First-principles data

Formula  Symmetry  System  Theory  Remark  Result
bare W(110)  -  surface W atom (bonded to 10 W, and to 2 C and Ru of the adsorbate; level with the adsorbate-free surface's top heavy atom; one of 2 alike) beside intact adsorbed (benzene)(1,3-cyclohexadiene)ruthenium, coverage 0.88 per nm²  PBEsol ΔSCF on r2SCAN+rVV10 geometries  its lab check passed, but had no case like this; partly dissociated, with a bond stretched by over 18%  core-level W 4f7/2 binding energy (from the Fermi level, calibrated to one measured line) 31.20 eV; core-level W 4f7/2 binding-energy shift (relative to the substrate's own line) -0.19 eV
amorphous In-Ga-Zn-O (In:Ga:Zn = 10:1:1)  -  In atom (bonded to 6 O at 2.08 to 2.58 Å), defect-free quenched configuration #5  r2SCAN with semicore states  such values missed their lab check, which had only other elements; a learned potential made the glass  quadrupole coupling C_Q of ¹¹⁵In -362 MHz
Ge  -  substitutional tantalum dopant, at the measured lattice, charge -1, spin 1, about Td symmetry, nucleus: Ge with 3 Ge at 2.44 Å and 1 Ta at 2.52 Å, 2.52 Å from the atom with the most spin, mean of 4 alike  DFT-HSE06  -  net spin on the atom (in its Voronoi cell) 0.050 electrons; net s spin on the atom (in its PAW sphere) -0.009 electrons; net p spin on the atom (in its PAW sphere) -0.019 electrons; net d spin on the atom (in its PAW sphere) 0.015 electrons
GaN(10-10) with coadsorbed NH$_{2}$ (one on each surface Ga) and H (one on each surface N)  -  etch step *Ga + *NH2 + HF(g) + H2O(g) → *Ga-F + H2O(g) + NH3(g) (HF turning NH2 into NH3, with H2O as the proton's relay), 0.99 nm² surface cell  rev-vdW-DF2//r2SCAN+rVV10  not checked against measurements; a better way to the gas may need less  overall barrier (largest rise from any state to a later one, desorption included) 0.88 eV
layered hexagonal AlN co-doped with 8.33 cat% Be and 8.33 cat% Ge, held flat  -  relaxed lattice parameters and positions (zero stress), one Al$_{40}$Be$_{4}$Ge$_{4}$N$_{48}$ SQS, no configurational averaging  HSE06 on r2SCAN+rVV10 geometries  this method missed its lab check  calculated band gap (counting any defect levels) 3.74 eV
a single Mg adatom on Re(0001)  -  -  transition-state theory on RPBE with r2SCAN+rVV10's prefactor  the same calculation in r2SCAN+rVV10 missed its lab check on barriers; only a scale, as the barrier is under 3 kT  rate per path of hopping in the easiest direction (100 °C) 1.4e+11 s⁻¹; rate per path of hopping in the easiest direction (250 °C) 3.4e+11 s⁻¹; rate per path of hopping in the easiest direction (400 °C) 5.5e+11 s⁻¹
B$_{4}$Ta$_{3}$  Immm, #71  -  DFT-PBEsol  not checked against measurements  product ρλ of resistivity and mean free path (constant mean free path, along a) 8.74 ×10⁻¹⁶ Ω m²; product ρλ of resistivity and mean free path (constant mean free path, along b) 10.6 ×10⁻¹⁶ Ω m²; product ρλ of resistivity and mean free path (constant mean free path, along c) 12.4 ×10⁻¹⁶ Ω m²; product ρλ of resistivity and mean free path (constant mean free path, averaged over directions) 10.4 ×10⁻¹⁶ Ω m²
amorphous indium-zinc oxide (1:3 In:Zn)  -  Zn atom (bonded to 4 O at 1.90 to 2.21 Å), defect-free quenched configuration #5  r2SCAN with semicore states  such values missed their lab check; a learned potential made the glass  quadrupole coupling C_Q of ⁶⁷Zn -29.4 MHz
interstitial O atom in the vicinity of the a-SiO$_{2}$/a-InGaZnO$_{4}$ interface  -  position 5.1 Å into a-InGaZnO$_{4}$ from interface 1, 1 O nearest neighbours at charge +2, 1 Ga + 1 In + 1 Zn nearest neighbours at charge 0  HISS  one site in one model; a metastable level in HSE06; includes a wider rearrangement of the stack; the defect moves or rebonds away from this site; its depth differs with its charge; the same calculation in HSE06 missed its lab check  transition level above valence band of amorphous InGaZnO4 (+1/0) 1.88 eV
HfO$_{4}$Si  I4$_{1}$/amd, #141  nitrogen–nitrogen defect pair (N$_{\mathrm{O}}$–N$_{\mathrm{O}}$), charge -1, spin 1/2, about C1 symmetry, nucleus: O with 1 Si at 1.62 Å and 2 Hf at 2.18 to 2.23 Å, 2.85 Å from the atom with the most spin  PBEsol on HSE06 geometries  this charge is never the stable one; the sign means little, as η is near 1  quadrupole coupling eQVzz/h of ¹⁷O 2.47 MHz
bare β-Si3N4(0001)  -  As atom (in AsH; bonded to H, and to N and Si of the surface) of reacted AsH3 (split into AsH (on N and Si), H (on Si) and H (on N)), coverage 0.67 per nm²  PBEsol ΔSCF on r2SCAN+rVV10 geometries  not checked against measurements; the surface is metastable, as it has a lower form; other products may be lower  core-level As 3d5/2 binding-energy shift (relative to As bonded to 3 H in gaseous AsH3) -1.19 eV
amorphous In-Ga-Zn-O (In:Ga:Zn = 3:2:1)  -  O atom (neighbours Ga at 1.82 Å (which has 4 O), In at 2.09 Å (6 O), In at 2.14 Å (6 O)), non-defective cell, melt-quench realization 4, spectrum broadened by 1 eV, photon energies calibrated using the experimental ZnO peak  r2SCAN with a full core hole  not checked against measurements; a learned potential made the glass  peak cross-section of the O K-edge absorption (1st of 2 peaks) 0.82 Mb; peak cross-section of the O K-edge absorption (2nd of 2 peaks) 0.97 Mb
monoclinic O$_{2}$Zr  -  carbon interstitial, M$_{tot}$ = 0 μ_B at q = +4, M$_{tot}$ = 1 μ_B at q = +3, metastable state at q = +4  DFT-HSE06  one charge is never the lowest (negative U)  transition level above valence band (+4/+3) 2.84 eV; transition level below conduction band (+4/+3) 2.45 eV
wurtzite ZnO  P63mc  S on O's site next to a vacancy of Zn, charge -1, spin 1/2, about Cs symmetry, nucleus: Zn with 3 O at 1.95 to 1.96 Å and 1 S at 2.30 Å, 2.3 Å from the atom with the most spin, mean of 2 alike  PBEsol on HSE06 geometries  this charge is never the stable one; the isotropic part lacks core polarization  isotropic ⁶⁷Zn hyperfine coupling a -4.72 MHz; axial ⁶⁷Zn hyperfine coupling b (A∥ = a + 2b) 2.00 MHz
bare Ru(0001) substrate  -  ordered monolayer of the phosphonic acid C18H39O3P (R-PO(OH)2 → RPO3* + H2, R = octadecyl), packing density 4.54 molecules/nm², 2 per supercell  r2SCAN+rVV10 on rev-vdW-DF2 geometries  this kind of calculation missed its lab check; such changes were mostly too negative  change in work function on coating -1.08 eV
Si(100)-(2×1):Cl with one Cl per dimer Si atom  -  recoil ejection of SiCl from the surface, same velocity given to every atom of SiCl at 50° from the outward normal, random unshadowed azimuth, Si-Si bonds to the surface: 3, Si 1.94 Å beneath the highest atom, 1.18 nm² cell, T = 0 K  PBEsol on r2SCAN geometries  the same calculation in r2SCAN missed its lab check on differences between elements' cohesive energies  frozen-atom removal energy (to take neutral SiCl far away with every atom frozen) 6.16 eV